{"compound": "TaCo2Al", "space_group": "P4/mmm", "method": "HSE06", "ΔEf [eV per atom]": -0.14}
{"compound": "tetragonal In₂SeCl₄", "space_group": "I4/mmm, No. 139", "method": "LDA", "ΔEf [eV per atom]": -0.67}
{"compound": "Sc3Sb2Se", "space_group": "P-3m1", "method": "TM", "ΔEf [eV per atom]": -1.21}
{"compound": "monoclinic NbVMoO₈", "space_group": "Cm, No. 8", "method": "mBEEF", "ΔEf [eV per atom]": -2.48}
{"compound": "Cd3SSe2", "space_group": "Cmc21", "method": "PBEsol", "ΔEf [eV per atom]": -0.59}
{"compound": "tetragonal MgYSn₂", "space_group": "I4/mmm, No. 139", "method": "PBEsol", "ΔEf [eV per atom]": -0.51}
{"compound": "Zr3Se5Te", "space_group": "P3m1", "method": "HSE06+D3(BJ)", "remark": "doubtful: it includes the strain energy of another functional's geometry", "ΔEf [eV per atom]": -1.45}
{"compound": "cubic Hf₂WPt", "space_group": "Fm3̄m, No. 225", "method": "r2SCAN+D3(BJ)", "ΔEf [eV per atom]": -0.52}
{"compound": "orthorhombic SnPb₃STe₃", "space_group": "Pmm2, No. 25", "method": "N12", "ΔEf [eV per atom]": -0.31}
{"compound": "KInS", "space_group": "Pnma", "method": "PBEsol", "ΔEf [eV per atom]": -0.58}
{"compound": "rhombohedral Hg₆ZnS₂Se₅", "space_group": "R3m, No. 160", "method": "r2SCAN", "ΔEf [eV per atom]": -0.31}
{"compound": "rhombohedral ordered Si₀.₂₅Ge₀.₇₅", "space_group": "R3m, No. 160", "method": "PBEsol", "ΔEf [eV per atom]": 0.01}